Computed values

Within vdW-DF-cx, the (100) surface of TaNbCTe (space group Imm2) (4.8 Å film) is found to have a density of electronic states g(E) within roughly 0.2 eV on either side of the Fermi level of 0.837 states/eV per atom.
Within PBEsol, neutral interstitial S (S_i) in Pb5S3Se2 (space group C2/m) (30-atom supercell, elemental reference states) is found to have a defect formation energy of 1.3 eV.
The (110) surface of CuCoAl2 (space group P4/mmm) (6.0 Å film) was studied in RPBE, where its computed energy band gap equals 0.0 eV.
Within LDA, the (0001) surface of hcp Ni (space group P63/mmc) (8.0 Å film) is found to have a surface formation energy of 2.4 J/m2. Experimentally, Ni (Fm-3m) has a mean surface energy of 1.73 J/m².
Within PBEsol, the (010) surface plane of CuAl (space group P2_1/m) (slab thickness = 4.1 Å) (remark: doubtful) is found to have a density of electronic states g(E) within roughly 0.2 eV on either side of the Fermi level of 0.406 states/eV per atom.
Within PBE+D3, the (110) surface plane of chalcopyrite InCuSe2 (space group I-42d) (slab thickness = 4.2 Å) is found to have an EA of 4.0 eV. Experiment gives InCuSe2 (chalcopyrite, I-42d) an electron affinity of 4.58 eV (300 K).
Within r2SCAN, the neutral Au vacancy (V_Au) in auricupride (AuCu3) (gold-rich, 32 atoms/cell) (remark: doubtful) is found to have a defect formation energy of 1.6 eV.
Y3In2Al2GaN8 (space group Cm) was studied in PBE (remark: doubtful: it includes the strain energy of another functional's geometry), where its formation energy per atom equals -0.7 eV/atom.